Computed values

* BaIrO₆Rh (#163): PBEsol electronic DOS in a window of about ±0.4 eV centered on the Fermi energy 0.638 states/eV per atom, relative energy E_rel (reference: P312 ordering) -0.271 meV/atom